First-principles data

r²SCAN+rVV10 gives orthorhombic SiC₉ [Pnnm, #58] a transparency bandwidth above the lowest plasmon energy of 0.00 eV, a width of the photon-energy interval showing hyperbolic behaviour of 0.61 eV, a chroma C* of 4, a lightness index L* of 60, a color coordinate a* of -3 and a b* component in CIE L*a*b* color space of -3.
r2SCAN gives rhombohedral Sn₂S₃ (tin sesquisulfide) [R-3m, #166] a transparency bandwidth above the lowest plasmon energy of 0.00 eV, a width of the photon-energy interval showing hyperbolic behaviour of 0.00 eV, a chroma C* of 10, a lightness index L* of 61, a color coordinate a* of 0.00 and a b* component in CIE L*a*b* color space of -10.
r2SCAN predicts that monoclinic Mg₃TiWN₅ (magnesium titanium tungsten nitride) [Cm, #8] has a transparency bandwidth above the lowest plasmon energy of 0.00 eV, a width of the photon-energy interval showing hyperbolic behaviour of 1.13 eV, a chroma C* of 9, a lightness index L* of 59, a color coordinate a* of -2 and a b* component in CIE L*a*b* color space of -9.
r2SCAN predicts that half-Heusler MgAuSn [F-43m, #216] has a transparency bandwidth above the lowest plasmon energy of 0.00 eV, a width of the photon-energy interval showing hyperbolic behaviour of 0.00 eV, a chroma C* of 42, a lightness index L* of 59, a color coordinate a* of 39 and a b* component in CIE L*a*b* color space of -14.
r2SCAN gives Al2WCN2 [R3m] a transparency bandwidth above the lowest plasmon energy of 0.00 eV, a width of the photon-energy interval showing hyperbolic behaviour of 1.41 eV, a chroma C* of 37, a lightness index L* of 64, a color coordinate a* of 20 and a b* component in CIE L*a*b* color space of 30.
r²SCAN+rVV10 gives BaLaZrTiN4 [P4mm] a transparency bandwidth above the lowest plasmon energy of 0.00 eV, a width of the photon-energy interval showing hyperbolic behaviour of 0.00 eV, a chroma C* of 8, a lightness index L* of 53, a color coordinate a* of -5 and a b* component in CIE L*a*b* color space of -6.
r2SCAN predicts that orthorhombic C₁₀H₂F₃ [Amm2, #38] has a transparency bandwidth above the lowest plasmon energy of 1.12 eV, a width of the photon-energy interval showing hyperbolic behaviour of 1.28 eV, a chroma C* of 42, a lightness index L* of 40, a color coordinate a* of 33 and a b* component in CIE L*a*b* color space of 26.